Computed values

We ran hybrid DFT (HSE06) on substitutional N on an O site near the amorphous SiO₂/amorphous InGaZnO₄ interface (1.3 Å into the amorphous InGaZnO4 from interface 1, at a site bonded to 1 Ga + 2 In) (remark: one site in one model; a metastable level; the glass itself may hold the carrier; includes a wider rearrangement of the stack; an unsure charge correction; this method missed its lab check) and found that its +4/0 CTL referenced to the VBM of amorphous InGaZnO₄ is 1.93 eV.